Simulation summary

formula & case & theory & remark & result \\
\hline
a-InGaZnO$_{4}$ (low density, 5.53 g/cc) & O atom (bonded to 2 In, 1 Ga and 1 Zn at 1.87 to 2.50 Å), pristine structure from quench run 6 & HSE06 on r2SCAN geometries & such values missed their lab check; a learned potential made the glass & C_Q (e²qQ/h) of ¹⁷O -2.92 MHz \\
α-cristobalite SiO$_{2}$(101) slab with single (Q3) silanols at a coverage of 4.9 nm⁻² & C atom (in a molecule with no bond to the surface; bonded to O and 2 C) of intact adsorbed acetone, 0.61 nm⁻² coverage & r2SCAN ΔSCF on r2SCAN+rVV10 geometries & not checked against measurements; less sure, as electrons probably drifted into a level that the hole pulls down & core-level C 1s binding-energy shift (relative to C bonded to O and 2 C in gaseous acetone) 0.41 eV; final-state (screening) part of the C 1s shift (relative to C bonded to O and 2 C in gaseous acetone) -0.98 eV \\
amorphous HfO2 with 6.7 OH per nm² & reaction O-H* + Hf(MeCp)2Me2 → O-Hf(MeCp)Me2* + MeCpH (Hf(MeCp)2Me2 = dimethylbis(methylcyclopentadienyl)hafnium) at a full inhibitor layer of aniline (bound by aniline + OH* → C6H6N* + H2O; 4.2 per nm²), less one molecule per cell,, 1.19 nm² cell & r2SCAN+rVV10 & a surface atom is drawn up, over an unknown barrier; an unconfirmed saddle; one patch of a glass that a learned potential made & H–C distance between the reacting atoms in the transition state 1.31 angstrom; Hf–O distance between the reacting atoms in the transition state 2.22 angstrom; O–H distance between the reacting atoms in the transition state 1.32 angstrom; reacting Hf-C distance at the transition state, shortest of 5 2.65 angstrom; longest reacting Hf–C bond distance in the transition-state structure, of 5 3.28 angstrom \\
*CH$_{3}$C → *CH$_{2}$C + *H over Ru(10-15) & - & RPBE//rev-vdW-DF2 & not checked against measurements & ΔE of reaction with adsorbates at infinite separation -0.31 eV \\